With DFT-HSE06, we obtain for Ni$_{4}$Pt$_{3}$Mn (No. 123) (biaxially strained by +0.5% in the (001) plane) (remark: not the ground state) a magnetic moment per atom of 1.09 μ_B/atom. Calculations on CdCu$_{4}$Si$_{2}$S$_{7}$ (No. 5) with DFT-r2SCAN yield a V/N of 18.4 Å^3/atom. Calculations on Na4LiI5 (R-3m) with DFT-PBEsol (remark: doubtful) yield a hole effective mass m$_{h}$* harmonically averaged over directions of 0.816 m₀. Calculations on Sc$_{2}$S$_{2}$Se (No. 166) with rMS-RPBEl yield a hole effective mass m$_{h}$* harmonically averaged over directions of 0.959 m₀.